DFT results

[r²SCAN] HfTiCAs (P63mc): average Bader charge of Hf = 1.83 e, average Bader charge of Ti = 1.61 e, average Bader charge of C = -2.11 e, average Bader charge of As = -1.34 e